According to rVV10, AuAsCO in P21/m (on the lattice of AgAsCO) has a mean distance to the nearest neighbour of 1.687 Å and a mean distance from the Au site to its 2 nearest neighbours of 2.557 Å. According to LDA, TiY2LaO in P4/mmm has a formation energy of -1.2 eV per atom. At the PET-OMAD-S+D3(BJ) (machine-learned potential) level, V6Pb2BaO18 in C2 (+3% shear strain between [001] and [010]) (remark: without LO-TO splitting) shows a highest zone-center phonon frequency of 962 cm⁻¹. At the r²SCAN level, InAlLa2O6 in P21/c shows a hole mass (harmonic mean over directions) of 1.436 m_e. At the r²SCAN level, Al2GaIn2Sb5 in R3m (at 0.5 GPa) shows a lattice constant a of 4.452 Å, a lattice constant c of 54.63 Å, a density of 5.110 g/cm³, a mean distance to the nearest neighbour of 2.700 Å, a shortest distance from Ga to its first shell of neighbours of 2.657 Å and a longest distance from Ga to its first shell of neighbours of 2.704 Å. At the r²SCAN level, PdLaP in P63/mmc shows a lowest optical phonon at the zone centre (negative if imaginary) of 78.10 cm⁻¹. According to r²SCAN, PbSiGe2 in C2/m has a shortest distance from Si to its first shell of neighbours of 2.393 Å and a longest distance from Si to its first shell of neighbours of 2.690 Å. At the PBEsol+U+SOC level, VBaF6 in R-3m shows a net magnetic moment of 0.1 μB per atom. At the SCAN+rVV10 level, Sn2ZrS5Se in P3m1 (-1.6% biaxial strain in the (0001) plane) shows a volume of 23 Å³ per atom. At the HSE06+D3 level, HRhS2 in Pmn21 (+2% biaxial strain in the (010) plane) (remark: doubtful: the k-points may have missed a band edge, or a crossing of bands) shows a calculated band gap of 1.5 eV. At the HISS level, AlHg2CuS4 in I-42m shows a volume of 22 Å³ per atom. At the r²SCAN level, V2AlGa3Fe6 in Immm (remark: doubtful) shows a bulk modulus of 109 GPa. At the PET-MAD-S 1.6 (machine-learned potential) level, Si6GeCSn4 in C2 (-1.2% biaxial strain in the (001) plane) shows a lowest optical phonon at the zone centre (negative if imaginary) of 79.88 cm⁻¹. At the LDA level, SnAlNaSe4 in I-4 shows a formation energy of -0.7 eV per atom. At the PBEsol level, ZnCsAs in P63/mmc shows a hole mass (harmonic mean over directions) of 0.082 m_e, a shear modulus (Hill average) of 22.57 GPa, a Young's modulus (Hill average) of 55.40 GPa, an elastic constant C11 of 87.08 GPa and an elastic constant C12 of 27.20 GPa. According to r²SCAN+rVV10, Co2LiP2 in I4/mmm has a volume of 12 Å³ per atom. At the PBEsol+DMFT level, Fe5Mn in F-43m (at 5 GPa) shows a calculated band gap of 0.0 eV. At the HSE06 level, Zn3InMgCa in I4/mmm shows a volume of 21 Å³ per atom. According to r²SCAN, NiAl2Cu3O6 in C2/m has a density of 5.471 g/cm³, a mean distance to the nearest neighbour of 1.850 Å, a lattice constant a of 4.984 Å, a lattice constant b of 8.648 Å, a lattice constant c of 5.869 Å and a β of the conventional cell of 106.6 °. According to PET-OMat-S (machine-learned potential), Sc3FeO in Pm-3m has a lowest optical phonon at the zone centre (negative if imaginary) of 149.1 cm⁻¹. At the PBEsol level, GaInZnSe3Te in P1 shows a bulk modulus of 35 GPa. According to PBEsol, ceria (CeO2) in Fm-3m (+1.6% uniaxial strain along [110]) has an energy relative to the unstrained cell of 1.708 meV/atom and a uniaxial stress, positive in tension of 2.794 GPa. At the SCAN+rVV10 level, KCdF2Br in P4/mmm shows a formation energy of -2.2 eV per atom. At the PBEsol level, Pd2MgCa2 in Immm (+2.4% biaxial strain in the (001) plane) shows a calculated band gap of 0.0 eV. According to PBEsol, PtRu in Pm-3m has a volume of 15 Å³ per atom. At the PBEsol level, TiAl2MgO6 in R3 shows a volume of 9 Å³ per atom. At the WC level, ZnMnSr2O2Se2 in Cm shows a largest spin moment on one atom of 4.197 μB. At the revTPSS level, Zr4RuPd in P4/mmm shows a volume of 19 Å³ per atom. According to HSE06, WHfSe3Te in P3m1 has a calculated band gap of 0.0 eV. At the HSE06 level, Ga3CuPt2Mg3 in P-62m shows a formation energy of -0.6 eV per atom. According to r²SCAN+D3(BJ), beta-titanium tribromide (at 1 GPa) (remark: doubtful: the k-mesh, or the interpolation on it, may be too coarse) has a net magnetic moment of 0.0 μB per atom. According to WC, AgZrTi in I4mm has a density of states within about 0.2 eV of the Fermi level of 0.750 states/eV per atom and a mean Fermi velocity of 3.143 10⁵ m/s.